First-principles data

When CrCoFe₆ (I4/mmm) is calculated with GGA-PBEsol (remark: doubtful), the formation enthalpy is 0.0 eV per atom.